Simulation summary

According to HSE06, the (110) Ag2Al2Te3S surface (space group No. 5) (Ag termination above Te, from the bulk band edges) has an electron affinity χ of 3.54 eV.
According to r2SCAN with HSE06 band edges, Li on Cd's site in CdO (space group Fm-3m) (in the growth that favours it most) (remark: further charges may be stable) has a defect formation energy E^f for a mid-gap Fermi level of 1.49 eV.
At the HSE06 level, migration of the H interstitial in hafnium(IV) oxide (space group No. 29) (polar orthorhombic, -1 charge state) shows a migration energy along [1 0 0] of 0.82 eV.
According to r²SCAN, a vacancy of O next to a vacancy of Si in Si2N2O (space group Cmc21) (remark: the host may rearrange around v_O–v_Si(+2); a lower state of v_O–v_Si(+2) may be missing) has a charge-state transition level (0/+2) referenced to the VBM of 1.04 eV.
According to r²SCAN, the (010) face of cerium nickel germanide (CeNiGe2) (space group No. 63) (Ge termination above Ce) has a surface relaxation Δz of the outer Ge atoms (relative to the slab center, outward positive) of -0.11 Å.
At the r²SCAN level, the (01-18) surface of MnNi4Ga3 (space group R-3m) (ending in MnNi4Ga3 over MnNi4Ga3) shows a specific surface energy of 1.42 J/m2.
According to PBE0, the N–N complex (N(O)–N(O)) in α-quartz silicon(IV) oxide (remark: the host may rearrange around N_O–N_O(+3); N_O–N_O(+3) may not be converged; the host may rearrange around N_O–N_O(+2)) has a charge-state transition level (+2/+3) referenced to the VBM of 1.09 eV.
At the DD-RSH-CAM level, a Sn-on-Bi substitution in Bi2WO4(TeO3)2 (space group No. 15) (remark: further charges may be stable) shows a charge-state transition level (−1/+1) referenced to the VBM of 2.47 eV and a charge-state transition level (−1/+1) under the CBM of 2.12 eV.
At the r²SCAN level, a substitutionally disordered alloy of MnIr0.25Ga0.75 (space group No. 123) shows an enthalpy of formation of -0.29 eV per atom.
At the HSE06 level, the (10-11) face of thallium niobium vanadium chloride (Tl2Nb6VCl18) (space group No. 148) (Cl termination above 2 Cl, from the bulk band edges) shows an ionisation energy of 5.08 eV.
According to r2SCAN+rVV10 with HSE06 band edges, N on Se's site in InSe3 (space group P1) (site 1a at 0.98 0.73 0.35) has a charge-state transition level (0/+1) referenced to the VBM of 0.40 eV, a charge-state transition level (0/+1) under the CBM of 1.00 eV, a charge-state transition level (−1/0) referenced to the VBM of 0.68 eV and a charge-state transition level (−1/0) under the CBM of 0.72 eV.
According to r2SCAN with HSE06 band edges, a Li-on-Pb substitution in tetrabasic lead sulfate (Pb5O4(SO4)) (site 4e at 0.38 0.06 0.62, in the growth that favours it most) (remark: further charges may be stable) has a defect formation energy ΔHD,q (q = +1, EF = EV) of 1.83 eV, a defect formation energy ΔHD,q (q = 0, EF = EV) of 1.66 eV and a defect formation energy ΔHD,q (q = -1, EF = EV) of 2.39 eV.